First-principles data

We ran DFT (PBEsol) on randomly placed Sn atoms on Si sites in CoSi2 in Fm-3m (2.9 per 100 lattice sites, or 4% of the Si sites) and found that its typical spacing from one tin atom to the closest other tin atom is 4.19 Å, its typical distance d(Sn–Co) to the closest Co atom is 2.43 Å, its typical distance d(Sn–Si) to the closest Si atom is 2.72 Å, its typical spacing from one cobalt atom to the closest other cobalt atom is 3.69 Å, its typical distance d(Co–Si) to the closest Si atom is 2.28 Å and its typical spacing from one silicon atom to the closest other silicon atom is 2.62 Å.